Calculated properties

| Formula | Symmetry | Case | Theory | Remark | Result |
|---|---|---|---|---|---|
| an extra Co atom in amorphous Zr2Al2O7 | - | charge -1, mean over cells' lowest sites | r2SCAN meta-GGA | a learned potential made the glass | q_Bader(Co) 0.11 e; total magnetisation 1 Bohr magnetons |
| interstitial Co atom in a-SiO2 with an OH:Si ratio of 1:6 | - | in the +2 charge state, mean over the most stable site of each cell | r2SCAN meta-GGA | the glass is a bond-switching model | q_Bader(Co) 1.45 e; total magnetisation 3 Bohr magnetons |
| interstitial Co in amorphous ZrSiO4 | - | in the 0 charge state, mean over the most stable site of each cell | r2SCAN meta-GGA | a learned potential made the glass; charge or spin leaves the guest in some cells | q_Bader(Co) 0.54 e; total magnetisation 1 Bohr magnetons |
| interstitial Co in amorphous GeS2 | - | charge q = 0, average of all cells | r2SCAN meta-GGA | a learned potential made the glass; the guest binds to a flaw of the glass in some cells | QTAIM charge of Co at the start of migration 0.78 e; N↑ − N↓ in the initial state of migration 2 Bohr magnetons; minimum Co–neighbour separation at the beginning of the migration path 2.24 angstrom; lattice strain energy of the amorphous network before the migration jump 1.48 eV |
| RuSi | Pm-3m, no. 221 | Co diffusing interstitially | r2SCAN meta-GGA | - | net Bader charge of the Co atom in the transition state -0.95 e; m_Co at the TS 0 Bohr magnetons; defect relaxation volume in the saddle-point configuration 20.0 Å3; minimum Co-Si distance at the transition state 1.97 angstrom; minimum Co-Ru distance at the transition state 2.14 angstrom |
| Au | Fm-3m, no. 225 | vacancy-assisted Co migration, Au-site substitutional–vacancy pair, vacancy also on the Au site | r2SCAN meta-GGA | - | net Bader charge of the Co atom in the transition state 0.66 e; m_Co at the TS 2.10 Bohr magnetons; defect relaxation volume in the saddle-point configuration -7.7 Å3; minimum Co-Au distance at the transition state 2.58 angstrom |
| pristine Co(0001) | - | surface Co atom (bonded to 9 Co, and to C of the adsorbate; 0.1 Å above the adsorbate-free surface's top heavy atom; one of 3 alike) beside reacted SiMe3(NHSiMe3) (split into C5H16NSi2 (on Co) and CH3 (on Co)), surface coverage 0.68 nm⁻² | r2SCAN on r2SCAN+rVV10 geometries | other products may be lower | ground-state partial charge on Co from Bader analysis 0.11 e; QTAIM charge of Co in the presence of the core hole, including the hole's charge -0.01 e; Co local magnetic moment (spin part, ground state) 1.80 Bohr magnetons; Co atomic spin moment (core-hole state) 0.48 Bohr magnetons |